Simulation summary

baddeleyite (zirconia), zirconium-site gallium complexed with zirconium-site gallium, in the q = 0 charge state
functional: r2SCAN
avg. Bader charge (2 O sites, 3.2 Å from defect center): -1.32 e
Bader charge of one Zr atom 3.3 Å from the defect center: 2.64 e
Bader charge of one O atom 3.8 Å from the defect center: -1.34 e
Bader charge of one O atom 3.9 Å from the defect center: -1.35 e
Bader charge of one Zr atom 4.4 Å from the defect center: 2.67 e
Bader charge of one O atom 5.0 Å from the defect center: -1.34 e

hydroxylated ZnO(10-10) surface of wurtzite with 3.0 terminal OH, 3.0 bridging OH and 3.0 H2O molecules per nm², O atom (in ClMoO2; bonded to Mo; one of 2 alike) of reacted MoO2Cl2 (split into ClHMoO3 (with OH from the slab, with no bond to the surface) and Cl (on Zn)), at a coverage of 0.75/nm²
functional: r²SCAN on r²SCAN+rVV10 geometries
remark: other products may be lower
Bader charge on O in the ground state: -0.78 e
peak-to-peak variation of the initial-state oxygen 1s shift among like atoms: 0.13 eV

bare TiO2 anatase (101) surface, surface O atom (bonded to 2 Ti, and to Ti of the adsorbate; 0.1 Å above the adsorbate-free surface's top heavy atom) beside the adsorbed product of the step Ti(OiPr)4 → Ti(OiPr)3* + OiPr*, at a coverage of 0.86/nm²
functional: r²SCAN on r²SCAN+rVV10 geometries
remark: the product may have lower forms
Bader charge on O in the ground state: -1.18 e
QTAIM charge of O in the presence of the core hole, including the hole's charge: -0.76 e

hydroxylated hexagonal La2O3(0001) (10.0 OH/nm²), surface O atom (bonded to 2 H and 2 La; donating an H bond to Cl, donating an H bond to O; 0.2 Å above the adsorbate-free surface's top heavy atom) beside intact adsorbed MoO2Cl2, at a coverage of 0.83/nm²
functional: r²SCAN on r²SCAN+rVV10 geometries
remark: one of several forms of this termination; the surface is metastable, as it has a lower form; partly dissociated, with a bond stretched by over 18%; a bond of the surface opens
Bader charge on O in the ground state: -1.38 e

sapphire (alumina), aluminum-site lanthanum complexed with aluminum-site gallium, in the q = 0 charge state
functional: r2SCAN
Bader charge of one O atom 1.1 Å from the defect center: -1.51 e
Bader charge of one O atom 2.0 Å from the defect center: -1.59 e
Bader charge of one O atom 2.1 Å from the defect center: -1.63 e
Bader charge of one Al atom 2.3 Å from the defect center: 2.53 e
Bader charge of one O atom 2.4 Å from the defect center: -1.57 e
Bader charge of one O atom 2.8 Å from the defect center: -1.61 e

ordered Hf0.5Zr0.5O2 (No. 7), hafnium-site lanthanum complexed with oxygen-site carbon, polar orthorhombic phase, Hf and Zr in alternate (001) planes, charge +1, on the O site with 2 Hf at 2.12 to 2.24 Å and 2 Zr at 2.15 to 2.26 Å, atom: O with 1 C at 1.50 Å, 2 Zr at 2.18 to 2.32 Å and 2 Hf at 2.30 to 2.76 Å, 1.5 Å from the defect
functional: r2SCAN
ground-state Bader charge of O: -1.21 e
change in O Bader charge relative to the perfect crystal: 0.13 e

clean monoclinic HfO2(001) surface, surface O atom (bonded to Hf, and to Ge of the adsorbate; 0.6 Å above the adsorbate-free surface's top heavy atom) beside reacted GeH4 (split into GeH3 (on O) and H (on Hf)), at a coverage of 0.95/nm²
functional: r²SCAN on r²SCAN+rVV10 geometries
remark: the surface is metastable, as it has a lower form; other products may be lower
Bader charge on O in the ground state: -1.28 e
QTAIM charge of O in the presence of the core hole, including the hole's charge: -0.75 e

clean Si-Co-Si trilayer-terminated CoSi2(111), O atom (bonded to C, and to Si of the surface) of intact adsorbed Co2(CO)8, at a coverage of 0.91/nm²
functional: r²SCAN on r²SCAN+rVV10 geometries
remark: at best metastable, as a reacted form is lower
Bader charge on O in the ground state: -1.34 e
QTAIM charge of O in the presence of the core hole, including the hole's charge: -0.85 e
increase in the adsorbate's Bader electron population with the core hole (an overestimate of the charge transfer): 0.77

cubic Sc2O3 (Ia-3), Zr on Sc's site next to a vacancy of Sc, charge -2, on the Sc site with 6 O at 2.12 Å and the Sc site with 6 O at 2.08 to 2.16 Å, atom: O with 3 Sc at 1.97 to 2.08 Å, 2.4 Å from the defect
functional: r2SCAN
ground-state Bader charge of O: -1.31 e
change in O Bader charge relative to the perfect crystal: 0.07 e

α-cristobalite SiO2(101) with 4.9 Q³ silanols/nm², O atom (in C4H10GaO3; bonded to O and C) of the adsorbed product of the step O-GaEt2* + O3 → O-GaEt(OOOEt)* (earlier: GaEt3 binds at O-H and loses Et as C2H6), at a coverage of 0.61/nm²
functional: r²SCAN on r²SCAN+rVV10 geometries
remark: the product may have lower forms
Bader charge on O in the ground state: -0.56 e
QTAIM charge of O in the presence of the core hole, including the hole's charge: -0.31 e
increase in the adsorbate's Bader electron population with the core hole (an overestimate of the charge transfer): 0.10

an extra O atom in amorphous TaB2, in one cell, at the most stable site, with nearby atoms B 1.48, Ta 2.08, Ta 2.14, Ta 2.19 Å away
functional: r2SCAN
remark: a learned potential made the glass
Bader effective charge of O: -1.48 e
approximate V̄_O per atom: 7.3 Å3
max. host atom displacement (B moves most): 0.25 angstrom

pristine (001) facet of C54-type TiSi2, O atom (in C6O5W; bonded to C; O-C 1.14 Å) of reacted W(CO)6 (split into C6O5W (on Si and Ti) and O (on Si and Ti)), at a coverage of 0.64/nm²
functional: r²SCAN on r²SCAN+rVV10 geometries
remark: the thin slab distorts; the surface is metastable, as it has a lower form; other products may be lower
Bader charge on O in the ground state: -1.15 e
QTAIM charge of O in the presence of the core hole, including the hole's charge: -0.74 e
increase in the adsorbate's Bader electron population with the core hole (an overestimate of the charge transfer): 0.82

Ir(111), with a quarter layer of O in fcc hollows (2×2), surface O atom (bonded to H and Ir, and to Si of the adsorbate; 1.1 Å above the adsorbate-free surface's top heavy atom) beside reacted SiH2(NMe2)2 (split into C4H12N2Si (on Ir and O), H (on O) and H (on Ir)), coverage 0.98 per nm²
functional: r²SCAN on r²SCAN+rVV10 geometries
remark: other products may be lower
Bader charge on O in the ground state: -1.39 e
QTAIM charge of O in the presence of the core hole, including the hole's charge: -0.97 e

C-type yttrium oxide, oxygen-site vacancy complexed with yttrium-site hafnium, charge -1, on the Y site with 6 O at 2.25 to 2.33 Å, atom: O with 3 Y at 2.25 to 2.28 Å and 1 Hf at 2.39 Å, 2.4 Å from the defect
functional: r2SCAN
remark: the vacancy's electrons may be shared out unevenly
ground-state Bader charge of O: -1.48 e
change in O Bader charge relative to the perfect crystal: -0.01 e

Pt(111) surface with a 1/4 ML (2×2) oxygen overlayer in fcc hollow sites, surface O atom (bonded to H and Pt; 0.9 Å above the adsorbate-free surface's top heavy atom) beside the adsorbed product of the step Pt(MeCp)Me3 → C9H15Pt* + H* (Pt(MeCp)Me3 dissociates at a C-H bond of the ring's methyl), at a coverage of 0.94/nm²
functional: r²SCAN on r²SCAN+rVV10 geometries
remark: the program warned about the relaxation's electronic state; the product may have lower forms
Bader charge on O in the ground state: -1.05 e
QTAIM charge of O in the presence of the core hole, including the hole's charge: -0.78 e

bare Co(0001) surface, O atom (bonded to 3 Co of the surface; one of 2 alike) of the adsorbed product of the step O2 → O* + O* (O2 dissociates at its O-O bond), at a coverage of 1.19/nm²
functional: r²SCAN on r²SCAN+rVV10 geometries
remark: the product may have lower forms
Bader charge on O in the ground state: -0.95 e
QTAIM charge of O in the presence of the core hole, including the hole's charge: -0.70 e
spin magnetic moment localised on the oxygen site in the ground state (GS): 0.23 μB
O local magnetic moment (spin part, with core hole): 0.10 μB
increase in the adsorbate's Bader electron population with the core hole (an overestimate of the charge transfer): 0.77

zircon (ZrSiO4), oxygen-site vacancy complexed with zirconium-site lanthanum, charge +1, atom: O with 2 Si at 1.65 to 1.75 Å and 1 Zr at 2.33 Å, 4.2 Å from the defect
functional: r2SCAN
ground-state Bader charge of O: -1.61 e
change in O Bader charge relative to the perfect crystal: -0.13 e

h-boron nitride (No. 194), interstitial hydrogen complexed with nitrogen-site oxygen, at the measured lattice, charge 0, atom: O with 3 B at 1.43 to 1.72 Å, part of the defect
functional: r2SCAN
ground-state Bader charge of O: -1.60 e

AlN(0001) slab with a mixed top termination of 75% Al–OH and 25% Al–H2O, surface O atom (bonded to 2 H and Al; donating an H bond to Cl, donating an H bond to O; level with the adsorbate-free surface's top heavy atom) beside intact adsorbed SiCl4, at a coverage of 1.00/nm²
functional: r²SCAN on r²SCAN+rVV10 geometries
remark: the slab has an unscreened polarization field; the surface is metastable, as it has a lower form; partly dissociated, with a bond stretched by over 18%; a bond of the surface opens
Bader charge on O in the ground state: -1.45 e
QTAIM charge of O in the presence of the core hole, including the hole's charge: -0.90 e

bare Rh(111) surface, O atom (in CO; bonded to C; one of 2 alike) of the adsorbed product of the step Co(C5H5)(CO)* → Co(C5H5)* + CO* (earlier: CoCp(CO)2 dissociates at its bond to CO), at a coverage of 1.01/nm²
functional: r²SCAN on r²SCAN+rVV10 geometries
remark: may be in another magnetic state; the product may have lower forms
Bader charge on O in the ground state: -1.11 e
QTAIM charge of O in the presence of the core hole, including the hole's charge: -0.73 e
increase in the adsorbate's Bader electron population with the core hole (an overestimate of the charge transfer): 0.91

Ru(0001)-(2×2) with 0.25 ML of O in hcp sites, O atom (bonded to P, and to Ru of the surface) of intact adsorbed BuPO3H2, at a coverage of 0.57/nm²
functional: r²SCAN on r²SCAN+rVV10 geometries
Bader charge on O in the ground state: -1.44 e
QTAIM charge of O in the presence of the core hole, including the hole's charge: -0.85 e
increase in the adsorbate's Bader electron population with the core hole (an overestimate of the charge transfer): 0.30

bare Pd(111), O atom (bonded to Ru) of intact adsorbed RuO4, coverage 0.95 per nm²
functional: r²SCAN on r²SCAN+rVV10 geometries
Bader charge on O in the ground state: -0.60 e

non-crystalline InGaZnO4 carrying 6.9 OH per nm² of surface, O atom (in F4HMoO; bonded to H and Mo, and to Ga of the surface) of the adsorbed product of the step O-MoF5* + H2O → O-MoF4(OH)* + HF (earlier: MoF6 binds at O-H and loses F as HF), at a coverage of 0.86/nm²
functional: r²SCAN on r²SCAN+rVV10 geometries
remark: one small patch, and a learned potential made the glass; the surface is metastable, as it has a lower form; the product may have lower forms
Bader charge on O in the ground state: -1.19 e
QTAIM charge of O in the presence of the core hole, including the hole's charge: -0.82 e
increase in the adsorbate's Bader electron population with the core hole (an overestimate of the charge transfer): 0.29

clean (100) surface of TiN, O atom (in C9H21O3Ti; bonded to C and Ti, and to Ti of the surface; one of 3 alike) of the adsorbed product of the step Ti(OiPr)4 → Ti(OiPr)3* + OiPr*, at a coverage of 0.86/nm²
functional: r²SCAN on r²SCAN+rVV10 geometries
remark: not fully relaxed in its magnetic state; the product may have lower forms
Bader charge on O in the ground state: -1.23 e
peak-to-peak variation of the initial-state oxygen 1s shift among like atoms: 0.06 eV

bare Al(111) surface, O atom (in C6H5CoO; bonded to C) of the adsorbed product of the step CoCp(CO)2 → Co(C5H5)(CO)* + CO*, at a coverage of 0.91/nm²
functional: r²SCAN on r²SCAN+rVV10 geometries
remark: the product may have lower forms
Bader charge on O in the ground state: -1.20 e
QTAIM charge of O in the presence of the core hole, including the hole's charge: -0.77 e
increase in the adsorbate's Bader electron population with the core hole (an overestimate of the charge transfer): 0.80

amorphous Al2O3 between W(110) electrodes with 6.2 more O per nm², O atom (bonded to 3 Al at 1.70 to 1.86 Å; 2.7 Å from the defect's centre; 3.3 Å into the amorphous Al2O3 from the electrode's outer plane) at interstitial O (1.4 Å outside the electrode's outer plane) in a stack
functional: r2SCAN
remark: one small model of the interface; the stack has a lower, rebuilt form
Bader charge on O in the ground state: -1.72 e
electron gain on the core-hole atom in bands within about 1 eV of the Fermi level: 0.00

clean β-Ga2O3(010) surface, O atom (in O2; bonded to O, and to Ga of the surface; accepting an H bond from O; one of 2 alike) of reacted H2O2 (split into O2 (on Ga) and 2 × H (on O)), at a coverage of 0.73/nm²
functional: r²SCAN on r²SCAN+rVV10 geometries
remark: the surface is metastable, as it has a lower form; other products may be lower; less sure, as electrons probably drifted into a level that the hole pulls down
QTAIM charge of O in the presence of the core hole, including the hole's charge: -0.36 e
increase in the adsorbate's Bader electron population with the core hole (an overestimate of the charge transfer): 0.43

romarchite (tin monoxide), oxygen-site vacancy complexed with tin-site sodium, in the q = +1 charge state
functional: r2SCAN
Bader charge of one O atom 6.0 Å from the defect center: -1.32 e

clean (111) surface of Cu2O, surface O atom (bonded to Cu, and to C of the adsorbate; 1.3 Å above the adsorbate-free surface's top heavy atom) beside reacted 1,3-dimethylimidazol-2-ylidene (turned into C5H8N2O (with O from the slab, with no bond to the surface)), at a coverage of 0.81/nm²
functional: r²SCAN on r²SCAN+rVV10 geometries
remark: another termination may be more stable; the surface is metastable, as it has a lower form; includes a rearrangement of the slab; other products may be lower
Bader charge on O in the ground state: -1.22 e
QTAIM charge of O in the presence of the core hole, including the hole's charge: -0.72 e

unpassivated silicon (100) in the p(2×2) tilted-dimer structure, O atom (in ClMoO2; bonded to Mo, and to Si of the surface; one of 2 alike) of reacted MoO2Cl2 (split into ClMoO2 (on Si) and Cl (on Si)), at a coverage of 0.85/nm²
functional: r²SCAN on r²SCAN+rVV10 geometries
remark: other products may be lower
Bader charge on O in the ground state: -1.35 e
QTAIM charge of O in the presence of the core hole, including the hole's charge: -0.84 e
increase in the adsorbate's Bader electron population with the core hole (an overestimate of the charge transfer): 0.39
peak-to-peak variation of the initial-state oxygen 1s shift among like atoms: 0.11 eV

O-enriched TiN(001)/monoclinic HfO2(010)/TiN(001) heterostructure (O excess of 7.5 nm⁻²), added O atom (bonded to 4 Ti at 1.98 to 2.27 Å; 0.3 Å into the electrode from the electrode's outer plane) at interstitial O (0.3 Å into the electrode from the electrode's outer plane) in a stack
functional: r2SCAN
remark: one small model of the interface; includes a wider rearrangement of the stack; atoms move off their sites
Bader charge on O in the ground state: -1.29 e

unpassivated germanium (100) in the p(2×2) tilted-dimer structure, O atom (bonded to C) of intact adsorbed CO, at a coverage of 0.78/nm²
functional: r²SCAN on r²SCAN+rVV10 geometries
Bader charge on O in the ground state: -1.09 e